Calculated properties

Task: estimate the B3LYP-D4/C-PCM result for the third intermediate in the aqueous oxidation of the Cd-Se bond of Cd(OH)(H2O)2-SeH (a cluster model of CdSe) by Br2 (3 further explicit waters, etchant at 1 mol/L, multistep oxidation; at this point: with the bond whole and no new group other than water on the metal after the oxidant has split).
Answer: Cd–Se_LG distance (LG: leaving group) 2.912 angstrom